Calculated properties

| formula | system | theory | remark | log10 of the reactive sticking coefficient at 300 °C, neglecting site blocking by the layer |
|---|---|---|---|---|
| decomposition of (CH3)3CNH2* to CH3C(CH2)(CH3)NH2* + H* over Ru(0001) in the presence of coadsorbed cyclopentadienyl (Cp) at 1.9 nm⁻² | cell cross-section 1.59 nm^2 | harmonic transition-state theory on r²SCAN+rVV10//rev-vdW-DF2 | the same calculation in rev-vdW-DF2 missed its lab check on clean surfaces' barriers; any barrier to entering the layer is left out; may be too fast, as any rise to the separated fragments isn't counted | 0.0 |